{"formula": "Zr4ScN5", "sg": "I4/m", "xc": "r2SCAN", "ħω_p (intraband, unscreened) [eV]": 7.21, "minimum Drude plasma frequency over polarization directions [eV]": 6.84, "lowest volume plasmon energy E_p [eV]": 2.91, "width of the transparency window above the plasmon [eV]": 0.29, "plasmonic quality factor −ε_1/ε_2 at 633 nm": 7.4, "percentage of solar radiation absorbed by an opaque slab [%]": 16}
{"formula": "AlCuLaCa", "sg": "F-43m", "xc": "r2SCAN", "optical dielectric constant (real part, 633 nm)": 1.6, "ε″(633 nm)": 21}
{"formula": "SrRhGa", "sg": "P4/nmm", "xc": "r2SCAN", "Rh 4d electron count per atom (filled states)": 8.5, "centroid of the occupied Rh 4d PDOS (E_F = 0) [eV]": -2.53, "Ga 4s electron count per atom (filled states)": 1.4, "centroid of the occupied Ga 4s PDOS (E_F = 0) [eV]": -6.55, "Ga 4p electron count per atom (filled states)": 2.5, "centroid of the occupied Ga 4p PDOS (E_F = 0) [eV]": -2.42}
{"formula": "CoPt5Sb", "sg": "P4/mmm", "xc": "r2SCAN", "average QTAIM charge of Co [e]": 0.83, "average QTAIM charge of Pt [e]": -0.35, "average QTAIM charge of Sb [e]": 0.94}
{"formula": "GaPd5P", "sg": "P4/mmm", "xc": "r2SCAN", "P 3p electron count per atom (filled states)": 3.5, "centroid of the occupied P 3p PDOS (E_F = 0) [eV]": -5.39}
{"formula": "La2Ir5Cu5", "sg": "Pmmm", "xc": "r2SCAN", "Cu 3d electron count per atom (filled states)": 9.6, "centroid of the occupied Cu 3d PDOS (E_F = 0) [eV]": -3.21}
{"formula": "Mn(SO4)Cl", "sg": "C2/c", "xc": "r2SCAN+U", "enthalpy of formation [eV atom⁻¹]": -1.57}
{"formula": "GaRhCoZr", "sg": "F-43m", "xc": "r2SCAN", "wavelength of the dip in reflectivity [nm]": 670, "reflectance at the dip [%]": 44}
{"formula": "RhMg2B6", "sg": "Pbam", "xc": "r2SCAN", "N_4d(E_F) of Rh in states/(eV·Rh atom)": 0.15, "N_2p(E_F) of B in states/(eV·B atom)": 0.069}
{"formula": "ordered LaSb0.5P0.5", "sg": "R-3m", "xc": "r2SCAN+rVV10", "atomic volume [Å³/atom]": 31.0}
{"formula": "PdKCs2F6", "sg": "I4/mmm", "xc": "r2SCAN", "m*_DOS (electrons) [m_0]": 16, "effective density of states in the conduction band at room temperature [cm⁻³]": 1.6e+21, "energy offset of the next same-spin conduction band [eV]": 0.48, "hole density-of-states effective mass [m_0]": 23, "effective density of states in the valence band at room temperature [cm⁻³]": 2.8e+21, "separation of the two highest valence bands in the VBM spin channel [eV]": 1.12}
{"formula": "Ni3VMg2Sb3", "sg": "Cc", "xc": "HSE06", "calculated minimum vertical gap between the valence and conduction bands [eV]": 0.58, "calculated band-gap energy (incl. SOC) [eV]": 0.58, "calculated lowest direct energy gap with spin–orbit effects [eV]": 0.58}
{"formula": "CrS2", "sg": "P-3m1", "xc": "r2SCAN+rVV10", "second-order elastic constant C11 [GPa]": 139, "second-order elastic constant C12 [GPa]": 44.4, "second-order elastic constant C13 [GPa]": 27.7, "second-order elastic constant C33 [GPa]": 66.3, "second-order elastic constant C44 [GPa]": 19.0, "second-order elastic constant C14 [GPa]": -5.9}
{"formula": "SrP2O6", "sg": "P21/c", "xc": "r2SCAN", "nearest-neighbour bond length d(P–O) [Å]": 1.49, "nearest-neighbour bond length d(Sr–O) [Å]": 2.50}
{"formula": "Np2PaCs3Se6", "sg": "C2/m", "xc": "r2SCAN+rVV10", "nearest-neighbour bond length d(Pa–Se) [Å]": 2.91, "nearest-neighbour bond length d(Np–Se) [Å]": 2.96, "nearest-neighbour bond length d(Cs–Se) [Å]": 3.56}
{"formula": "Pd3MnAg3O8", "sg": "C2/m", "xc": "r2SCAN", "second-order elastic constant C11 [GPa]": 162, "second-order elastic constant C12 [GPa]": 62.9, "second-order elastic constant C13 [GPa]": 72.8, "second-order elastic constant C22 [GPa]": 216, "second-order elastic constant C23 [GPa]": 70.9, "second-order elastic constant C33 [GPa]": 221}
{"formula": "FeGeSbO6", "sg": "P-31c", "xc": "r2SCAN+U", "magnetic moment [Bohr magnetons per atom]": 0.00}
{"formula": "Zr2SrN3", "sg": "Immm", "xc": "r2SCAN", "wavelength of the dip in reflectivity [nm]": 640, "reflectance at the dip [%]": 19}
{"formula": "UMgKCl6", "sg": "P-31c", "xc": "r2SCAN+U", "magnetic moment [Bohr magnetons per atom]": 0.33}
{"formula": "TiSeS", "sg": "R3m", "xc": "r2SCAN+rVV10", "Ti 3d electron count per atom (filled states)": 2.6, "centroid of the occupied Ti 3d PDOS (E_F = 0) [eV]": -3.27, "Se 4p electron count per atom (filled states)": 4.4, "centroid of the occupied Se 4p PDOS (E_F = 0) [eV]": -2.84, "S 3p electron count per atom (filled states)": 4.6, "centroid of the occupied S 3p PDOS (E_F = 0) [eV]": -3.44}
{"formula": "ThLi2Rb2O4", "sg": "C2/m", "xc": "r2SCAN shifted to the HSE06 gap", "direct-transition absorption onset at α = 1 × 10⁴ cm⁻¹ [eV]": 5.70, "calculated absorption edge offset above E_g [eV]": 0.58, "direct-transition absorption onset at α = 10 × 10⁴ cm⁻¹ [eV]": 6.35, "direct contribution to the absorption coefficient at 589 nm [per μm]": 0.00, "ideal PCE at 0.5 μm absorber thickness (direct transitions only) [%]": 0.0}
{"formula": "MgLa2Ca", "sg": "Immm", "xc": "r2SCAN", "electronic DOS at the Fermi energy [per eV per atom]": 0.88}
{"formula": "CdLu3N", "sg": "Pm-3m", "xc": "r2SCAN", "interband ε_2 at 0.5 eV": 24, "interband ε_2 at 0.75 eV": 17, "interband ε_2 at 1 eV": 14, "interband ε_2 at 1.25 eV": 12, "interband ε_2 at 1.5 eV": 13, "interband ε_2 at 2 eV": 14}
{"formula": "C6H8N2O2", "sg": "P21/c", "xc": "r2SCAN+rVV10", "m*_DOS (electrons) [m_0]": 5.5, "effective density of states in the conduction band at room temperature [cm⁻³]": 3.2e+20, "energy separation between the two lowest conduction bands [eV]": 0.00, "hole effective mass m_p* [m_0]": 3.5, "hole density-of-states effective mass [m_0]": 4.4, "effective density of states in the valence band at room temperature [cm⁻³]": 2.3e+20}
{"formula": "NiAu3Bi8", "sg": "R-3", "xc": "r2SCAN+rVV10", "optical dielectric constant (real part, 633 nm)": -13, "ε″(633 nm)": 31}
{"formula": "AcI2Cl", "sg": "Cmcm", "xc": "r2SCAN+rVV10", "Ac 6d electron count per atom (filled states)": 1.7, "Ac 5f electron count per atom (filled states)": 0.5, "VBM-referenced center of mass of the occupied Ac 5f partial DOS [eV]": -2.18, "I 5p electron count per atom (filled states)": 5.2, "VBM-referenced center of mass of the occupied I 5p partial DOS [eV]": -1.28, "Cl 3p electron count per atom (filled states)": 5.4}
{"formula": "ScY2S3", "sg": "P-3m1", "xc": "r2SCAN", "second-order elastic constant C11 [GPa]": 165, "second-order elastic constant C12 [GPa]": 54.8, "second-order elastic constant C13 [GPa]": 82.5, "second-order elastic constant C33 [GPa]": 140, "second-order elastic constant C44 [GPa]": 81.1, "second-order elastic constant C14 [GPa]": 35.2}
{"formula": "Cu2SrBaSb2", "sg": "P-3m1", "xc": "r2SCAN+rVV10", "shear elastic modulus [GPa]": 36.6, "Young's modulus (Y) [GPa]": 89.5, "Poisson's ratio σ": 0.22, "theoretical density [g/cm^3]": 6.07, "incompressibility K [GPa]": 52.0, "universal elastic anisotropy index": 0.27}
{"formula": "Al9NiCa", "sg": "P63/mmc", "xc": "r2SCAN", "electronic DOS at the Fermi energy [per eV per atom]": 0.29}
{"formula": "C20H44N4NiO4P2S4", "sg": "P-1", "xc": "r2SCAN + SOC", "SOC-induced split-off energy of the valence band [eV]": 0.17, "valence-band spin-splitting energy [meV]": 0.00, "valence-band spin-splitting coefficient α [eV Å]": 0.00, "spin splitting of the conduction band [meV]": 0.00, "conduction-band spin-splitting coefficient α [eV Å]": 0.00}
{"formula": "Cu2Au7Al2", "sg": "C2/m", "xc": "r2SCAN", "optical dielectric constant (real part, 633 nm)": -14, "ε″(633 nm)": 9.7}
{"formula": "Mo3VNb2", "sg": "P4/mmm", "xc": "r2SCAN", "enthalpy of formation [eV atom⁻¹]": -0.10}